Simulation summary

Formula & Symmetry & System & Method & Remark & Result \\
\hline
H interstitial in amorphous In-Ga-Sn-O (In:Ga:Sn = 4:1:1) & - & charge +1, H bonded to an O whose neighbours are Ga at 2.03 Å, In at 2.11 Å, In at 2.19 Å, next O at 1.66 Å from the H & r²SCAN & a learned potential made the glass; this method's wavenumbers just missed their lab check & O-H stretching vibration wavenumber without anharmonic correction 3094 cm^-1; interatomic distance of the O–H bond 0.994 Å; Bader charge of H 0.63 e \\
single Cr adatom at a triangular-microfacet step edge (B step) on the (111) face of Ag & - & - & transition-state theory on PBEsol with r2SCAN+rVV10's prefactor & the same calculation in r2SCAN+rVV10 missed its lab check on barriers; the prefactor is assumed, and may be tenfold off & Γ$_{ex}$ per path for step descent at 25 °C 3.1e+09 s⁻¹; Γ$_{ex}$ per path for step descent at 100 °C 1.1e+10 s⁻¹; Γ$_{ex}$ per path for step descent at 250 °C 4.5e+10 s⁻¹ \\
rearranged OH-bearing amorphous Al$_2$O$_3$ surface at an adsorbed HCl coverage of 1.8 nm⁻² & - & reaction HCl(g) → HCl(surface, split or whole), surface unit cell of 1.11 nm² & rev-vdW-DF2//r2SCAN+rVV10 & not checked against measurements; a rebuilt layer, which a real surface needn't reach; one patch of a glass that a learned potential made & mean ΔE$_{rxn}$ from 0.9 nm⁻² up to this coverage -0.87 eV \\
V_As near the Al$_2$O$_3$/As-terminated GaAs(001) interface & - & 9.4 Å into the GaAs from interface 1, the upper As-terminated (001) face of GaAs against Al2O3, at a site bonded to 4 Ga & TASK & one site in one model; a metastable level in HSE06; the same calculation in HSE06 missed its lab check & +1/0 CTL relative to the GaAs VBM 0.63 eV; 0/-1 CTL relative to the GaAs VBM 0.33 eV \\
bare Ir(111) & - & surface Ir atom (bonded to 9 Ir, and to Ta of the adsorbate; 0.1 Å above the adsorbate-free surface's top heavy atom) beside intact adsorbed Ta(NtBu)(NEt2)3, coverage 0.63 per nm² & r2SCAN on r2SCAN+rVV10 geometries & - & net Bader charge of the iridium atom in the ground state -0.39 e; net Bader charge of the core-ionized iridium atom, core-hole charge included -0.51 e \\
non-polar orthorhombic (Pbcn) Hf0.5Zr0.5O2 with Ba on 3.12% of the cation sites and W on 3.12% of the cation sites & - & stress-free, one quasi-random Hf15Zr15BaWO64 cell & r2SCAN+rVV10 & not checked against measurements & minimum pseudocubic lattice parameter 4.999 Å; intermediate-length cell edge in the pseudocubic setting 5.186 Å; length of the longest pseudocubic cell edge 5.630 Å \\
anatase TiO$_2$(001) hydroxylated to 4.7 terminal OH groups/nm² & - & C atom (bonded to 2 H and 2 C; one of 2 alike) of intact adsorbed trimethyl(pyrrolidino)silane, coverage = 0.78/nm2 & HSE06 ΔSCF on r2SCAN+rVV10 geometries & its lab check passed, but had no case like this; the real surface's full reconstruction is left out; at best metastable, as a reacted form is lower & C 1s BE (vs. E$_{vac}$ of the adsorbate-free surface, one-point calibration to experiment) 290.11 eV \\
ferroelectric LiTaO$_3$ & R3c, no. 161 & Pd on the Ta site & r2SCAN with HSE06 band edges & less sure for a partly filled d or f shell; a charge may not be stable; the host's gap is unsure & (2+/+) CTL above the VBM 1.06 eV; (2+/+) CTL below the CBM 4.37 eV; (-/2-) CTL above the VBM 3.26 eV; (-/2-) CTL below the CBM 2.18 eV; (2-/3-) CTL above the VBM 3.44 eV; (2-/3-) CTL below the CBM 2.00 eV \\
amorphous In-Zn oxide (In:Zn = 5:1) & - & O atom (bonded to 4 In; 2.62 Å from the defect) at interstitial H (charge -1; as H on metal; nearest metals In at 1.9 Å, In at 2.0 Å, In at 2.8 Å, Zn at 3.0 Å and In at 3.2 Å) & HSE06 on r2SCAN geometries & such values missed their lab check; a learned potential made the glass; usually not the lowest form at this charge; includes a lasting rearrangement of the glass & ¹⁷O NMR quadrupolar coupling parameter C_Q 2.79 MHz \\
gas-phase oxidative-addition pathway from Rh(CH$_2$CHCH$_2$)(CO)$_2$ + GeH$_4$ to RhH(CH$_2$CHCH$_2$)(GeH$_3$)(CO)$_2$ & - & - & transition-state theory with Eckart tunneling on ωB97M-V//ωB97X-D3(BJ) & this method missed its lab check on rates; part of the path wasn't followed, so the barrier may be higher; may be far slower at low pressure & log₁₀ of the second-order rate constant (cm³ molecule⁻¹ s⁻¹) in the infinite-pressure limit at 100 °C -15.4; log₁₀ of the second-order rate constant (cm³ molecule⁻¹ s⁻¹) in the infinite-pressure limit at 200 °C -15.1; log₁₀ of the second-order rate constant (cm³ molecule⁻¹ s⁻¹) in the infinite-pressure limit at 300 °C -14.8; log₁₀ of the second-order rate constant (cm³ molecule⁻¹ s⁻¹) in the infinite-pressure limit at 400 °C -14.6 \\
α-cristobalite SiO2(101) with 4.9 single silanols per nm² & - & reaction O-H* + LaCp3 → O-La(C5H5)2* + CpH (first ligand exchange), 1.63 nm² cell & r2SCAN+rVV10 & - & TS bond length of the new H-C bond 1.34 Å; TS bond length of the new La-O bond 2.41 Å; saddle-point distance R(O···H) of the bond broken in the reaction 1.30 Å; La-C distance at the transition state (a bond that the reaction breaks, shortest of 5) 2.93 Å; La-C distance at the transition state (a bond that the reaction breaks, longest of 5) 3.00 Å; imaginary wavenumber of the transition state (lower limit) 1078 cm^-1 \\
OH on acac-precovered Mo(110) (2.3 acac/nm²) & - & 1.75 nm² cell, acac: acetylacetonate & RPBE//rev-vdW-DF2 & the same calculation in rev-vdW-DF2 missed its lab check on clean surfaces; the layer rearranges into a lower form than its reference & formation energy w.r.t. H$_2$O(g) + H$_2$(g) -0.63 eV \\
product complex (PC) for IrF$_6$ + PH$_3$ → Ir(PH$_2$)F$_5$ + HF (protolysis, gas phase) & - & quartet spin state & PBE0-D3(BJ)//ωB97X-D3(BJ) & not checked against measurements; strong spin-orbit coupling is left out & ΔH_298 with respect to the isolated reactants -120.2 kJ/mol \\
the aqueous cleavage of the Si-O bond of Si(OH)2-O in the ring Si(OH)2O(SiH2O)2 (a cluster model of strained SiO2) by HF2⁻ with NH4⁺ & - & 3 further explicit waters, etchant at 1 mol/L, its parts already together, associative path & r2SCAN-D4/SMD//B3LYP-D4 & this method missed its lab check; the change with temperature is unreliable & lg(k/s⁻¹) per bond from Eyring theory at 80 °C and c(preassociated etchant) = 1 mol/L 5.0 \\
gaseous CuCl(NMe3) & - & name: chloro(trimethylamine)copper & CCSD(T)//ωB97X-D3(BJ) & not checked against measurements & vertical ionization potential 8.82 eV; AIE 8.78 eV \\
zirconium nitride (ZrN) & Fm$\bar{3}$m, no. 225 & Ir diffusion by exchange with a vacancy, substitutional on the Zr site, paired with V_Zr & PBEsol on r2SCAN geometries & not checked against measurements & vacancy–solute binding energy, positive for attraction 0.11 eV \\
3C-SiC & F$\bar{4}$3m, no. 216 & C interstitial, net magnetization 1 μB (q = +1), 2 μB (q = 0) & DD-r2SCAN & a lower electronic state was found; the spin is unsure; such barriers missed their lab check, and real ones can be far lower & Marcus activation energy for electron capture by the defect in charge state +1 0.04 eV; Marcus barrier height for hole trapping at the defect with charge 0 0.67 eV \\
GaAlAs$_2$ (P-4m2) at a substitutional Si doping level of 1.4×10²¹/cm³ (6.25% of As positions) & - & ordered-alloy model without spin-orbit coupling, periodic arrangement of neutral dopant atoms, undoped bulk r2SCAN cell dimensions & LAK on r2SCAN geometries & the same calculation in HSE06 missed its lab check & computed ΔE$_g$ on doping (host-like band edges) -0.097 eV \\
Zn and Zr co-doped wurtzite AlN (8.33% and 8.33% of cation sites, respectively) & - & ε = -2% (biaxial), (0001) film, Al$_{40}$Zn$_4$Zr$_4$N$_{48}$ SQS supercell, collective wurtzite-to-wurtzite inversion via the layered-hexagonal geometry & HSE06 on r2SCAN+rVV10 geometries & not checked against measurements & barrier height for polarization switching 498.1 meV per formula unit \\
amorphous indium zinc oxide with an atomic In:Zn ratio of 1:2 & - & O atom (bonded to 2 In and 2 Zn at 1.93 to 2.26 Å), defect-free, melt-quenched sample 5 & r2SCAN with semicore states & such values missed their lab check; a learned potential made the glass & ¹⁷O NMR quadrupolar coupling parameter C_Q 2.67 MHz \\
fluorinated ($\bar{1}$11) surface of monoclinic HfO$_2$ with 18.3 F atoms per nm² & - & C atom (bonded to 3 H, and to Hf of the surface) of intact adsorbed InMe3, coverage = 0.76/nm2 & r2SCAN on r2SCAN+rVV10 geometries & the surface is metastable, as it has a lower form; partly dissociated, with a bond stretched by over 18%; at best metastable, as a reacted form is lower; a bond of the surface opens & net Bader charge of the carbon atom in the ground state -0.51 e; net Bader charge of the core-ionized carbon atom, core-hole charge included -1.28 e; adsorbate Bader electron gain in the core-hole state (overstates charge transfer) 0.27 \\
amorphous indium gallium oxide with an atomic In:Ga ratio of 1:5 & - & O atom (bonded to 3 Ga; 3.91 Å from the defect) at an O vacancy holding one H (charge +1; as H on metal; the missing O was bonded to 3 Ga; nearest metals Ga at 1.9 Å, Ga at 2.2 Å, Ga at 2.5 Å, Ga at 3.4 Å and Ga at 3.4 Å) & r²SCAN & such values missed their lab check; a learned potential made the glass; includes a lasting rearrangement of the glass & ¹⁷O NMR quadrupolar coupling parameter C_Q 6.10 MHz; EFG tensor asymmetry 0.06 \\
reaction 2 MoI4(g) + (CH3)2NNH2(g) → Mo2N(s) + CH3NCH2(g) + 3/2 H2(g) + 4 I2(g) & - & - & r2SCAN+rVV10//rev-vdW-DF2 & this method missed its lab check, putting depositions too far uphill & ΔE$_{elec}$ of reaction 2.71 eV; Δ$_r$G at 200 °C, p$_i$ = 1 bar for every gas 0.35 eV; Δ$_r$G at 300 °C, p$_i$ = 1 bar for every gas -0.04 eV; Δ$_r$G at 400 °C, p$_i$ = 1 bar for every gas -0.43 eV \\
C & Fd$\bar{3}$m, no. 227 & Cu interstitial defect, defect charge -2, spin magnetic moment 1 μ$_B$ & r²SCAN & - & nearest-neighbor Cu–C distance 1.71 Å; k$_{stretch}$(Cu–C) for the nearest C 26.1 eV/Å²; 2nd shortest Cu-C interatomic distance around Cu 1.78 Å; bond-stretching force constant between copper and its 2nd closest carbon atom 21.7 eV/Å²; 3rd shortest Cu–C interatomic distance 1.80 Å; Cu–C stretching force constant for the 3rd nearest C atom 20.2 eV/Å² \\
amorphous In-Ga-Zn-O (In:Ga:Zn = 4:2:3) & - & random O atom, defect-free & LAK with a full core hole on r2SCAN geometries & such values missed their lab check; a learned potential made the glass & centre of gravity of the oxygen K-edge X-ray absorption from 528 to 548 eV, with 1 eV broadening and the energy scale set by the measured ZnO peak, smallest of 48 site values 538.03 eV; spectral centre of mass of the O K-edge absorption (528 to 548 eV, 1 eV smearing, calibrated using the measured peak of ZnO, maximum among 48 sites) 538.98 eV; dispersion (1 s.d.) of oxygen K-edge X-ray absorption centroids across 48 sites 0.23 eV; centre of gravity of the oxygen K-edge absorption spectrum in the range 528–548 eV (broadened by 1 eV, calibrated to the experimental ZnO peak), mean for the 4 sites with 2 In and 1 Ga nearest neighbours 538.41 eV; centre of gravity of the oxygen K-edge absorption spectrum in the range 528–548 eV (broadened by 1 eV, calibrated to the experimental ZnO peak), mean for the 4 sites with 2 In and 1 Zn nearest neighbours 538.42 eV \\
adsorbate-free Rh(111) surface & - & ordered monolayer of the phosphonic acid C12H11O3P (R-PO(OH)2 → RPO3H* + ½ H2, R = biphenyl-4-yl), packing density 4.6 molecules/nm², 2 per supercell & rev-vdW-DF2 & this kind of calculation missed its lab check; such changes were mostly too negative & ΔWF upon coating -2.17 eV \\
clean (0001) surface of Co & - & reaction WCl4* → WCl3* + Cl* (further dissociation; following WCl5 → WCl4* + Cl*; the grafted W is bonded to four Co of the surface), surface cell area 0.84 nm² & RPBE//r2SCAN+rVV10 & not checked against measurements & ΔE$_{rxn}$ -0.14 eV; reaction energy to the product, at the best site found -0.12 eV \\
monoclinic ZrO2 & P21/c & Mg on Zr's site next to Nb on Zr's site, in its lowest form at each charge & HSE & its two charges lie on unlike sites or axes; not checked against measurements & (-/2-) CTL above the VBM 4.29 eV; ∂(ε(-1/-2) − E$_{VBM}$)/∂P 14 meV/GPa; pressure coefficient of the energy separation from the (-1/-2) level up to the CBM -18 meV/GPa \\
V_O with 2 N substituting for 2 adjacent O, near the amorphous HfO$_2$/amorphous InGa$_3$Zn$_2$O$_8$ interface & - & within non-crystalline InGa$_3$Zn$_2$O$_8$, 0.7 Å from interface no. 1 & HSE & one site in one model; the glass itself may hold the carrier; involves a charge at which two N have bonded as N2 or its anion; the defect moves or rebonds away from this site; includes a wider rearrangement of the stack; this method missed its lab check & +5/0 CTL referenced to the VBM of amorphous InGa$_3$Zn$_2$O$_8$ 2.59 eV \\
Os substituting for Pd in freestanding pentagonal-structured monolayer PdSe$_2$ & - & - & HSE & such values missed their lab check & (+/0) CTL above the VBM -0.03 eV; (+/0) CTL below the CBM 2.24 eV; (+1/0) charge transition level relative to the vacuum level -6.00 eV; (0/-) CTL above the VBM 1.75 eV; (0/-) CTL below the CBM 0.47 eV; (0/-1) charge transition level relative to the vacuum level -4.23 eV \\
the gas-phase protolysis CoCl2 + (CH3)2NNH2 → Co(CH3N(CH3)NH)Cl + HCl & - & - & ωB97X-D3(BJ) & - & r(Co–Cl) of the reacting bond in the first reactant 2.09 Å; BO_Mayer(Co–Cl) of the reacting bond in reactant 1 1.13; Co Hirshfeld charge (first reactant) 0.44 e; H–N interatomic distance for the bond undergoing reaction in the second reactant 1.01 Å; Mayer bond order of the reacting H-N bond in the second reactant 0.99 \\
amorphous Ga2O3 & - & O atom (bonded to 3 Ga; 3.90 Å from the defect) at an O vacancy holding one H (charge -1; as H on metal; the missing O was bonded to 3 Ga; nearest metals Ga at 1.6 Å, Ga at 1.9 Å, Ga at 2.1 Å, Ga at 3.2 Å and Ga at 3.4 Å) & r²SCAN & not checked against measurements; a learned potential made the glass; metals trap two of the electrons; without the cell's charged background, about 0.2 eV higher per unit of positive charge; with the core hole its sign may differ & ΔE$_B$(O 1s, initial state) with respect to the pristine-film O average 0.59 eV; initial-state O 1s core-level binding energy shift relative to the same atom in the defect-free structure 0.19 eV \\